With PBE, we obtain for PrNiB4 in I4/mmm a formation energy of -0.5 eV per atom.

Calculations on Sr2TiMoS6 in I4/m with LAK (remark: doubtful: it includes the strain energy of another functional's geometry) yield a formation energy of -1.5 eV per atom.